Computed values

ferroelectric LiNbO3 in R3c, Cl on O's site by DFT-r2SCAN → nearest-neighbour Cl–Li distance, charge state 0 2.20 Å, displacement of Cl from the lattice site in charge state 0 0.30 Å